Simulation summary

r2SCAN+rVV10 predicts that Bi2Sn2Te2S3 in P-3m1, trigonal has a calculated energy band gap of 0.22 eV.
r2SCAN predicts that NdCo2Ga5 in Immm, orthorhombic (remark: 4f levels left out) has a calculated energy band gap of 0.00 eV.
r2SCAN gives the CuPdS2(011) surface in Pmna, orthorhombic an E_surf of 0.58 J/m².
r2SCAN+rVV10 gives RbK2Au3P2 in R-3m a shear modulus of 12 GPa and a Young's modulus of 33 GPa.